Computed values

the Al2Ga2Zn11HgS16Cl4(001) surface (No. 81) was studied in HSE06, as a correction to r2SCAN+rVV10, where its ionisation energy by HSE06 at the most stable face equals 8.83 eV and its electron affinity by HSE06 equals 5.95 eV.

The (001) surface of Cs7SbTe2 (P21/m) was studied in HSE06, as a correction to r2SCAN+rVV10, where its ionisation energy by HSE06 at the most stable face equals 1.67 eV and its electron affinity by HSE06 equals 0.62 eV.

Within HSE06, as a correction to r2SCAN+rVV10, the (100) surface of TlAl7P8S32 (I-4) is found to have an ionisation energy by HSE06 at the most stable face of 7.42 eV and an electron affinity by HSE06 of 4.38 eV.

the Ru3Zr4FeTe4(102) surface (No. 121) was studied in HSE06, as a correction to r2SCAN+rVV10, where its ionisation energy by HSE06 at the most stable face equals 3.86 eV and its electron affinity by HSE06 equals 2.06 eV.

Within HSE06, as a correction to r2SCAN+rVV10, the CdHgSO3F4(001) surface (No. 4) is found to have an ionisation energy by HSE06 at the most stable face of 9.20 eV and an electron affinity by HSE06 of 6.50 eV.

Within HSE06, as a correction to r2SCAN, the La3YO9(20-1) surface (No. 2) is found to have an ionisation energy by HSE06 at the most stable face of 6.53 eV and an electron affinity by HSE06 of 1.44 eV.

Within HSE06, as a correction to r2SCAN+rVV10, the Cd3As2S8(111) surface (No. 118) (remark: about 0.6 eV more on a face of like energy) is found to have an ionisation energy by HSE06 at the most stable face of 6.91 eV and an electron affinity by HSE06 of 3.78 eV.

Within HSE06, as a correction to r2SCAN, the (110) surface of Rb2MgO2 (Ibam) (remark: about 1.0 eV more on a face of like energy) is found to have an ionisation energy by HSE06 at the most stable face of 2.07 eV and an electron affinity by HSE06 of -1.84 eV.